Simulation summary

TASK run on V_O near the a-HfO₂/a-In₃GaZn₂O₈ interface, distance to interface 1 = 2.0 Å, in a-HfO₂, nearest neighbors 2 × Hf, 1 × Zn (remark: one site in one model; one charge is only metastable; the carrier is trapped on other atoms nearby; not converged with the cell's size; a lower structure may be missing; the same calculation in HSE06 missed its lab check) finished: trap energy E_T − E_V for the +2/+1 transition, with respect to the a-In₃GaZn₂O₈ valence band = 2.45 eV